First-principles data

H6O2ICl (R3m, no. 160) was studied in RPA@r²SCAN, where its enthalpy of mixing ΔH_mix from the R3m end members H3OI and H3OCl equals 14.37 meV atom⁻¹.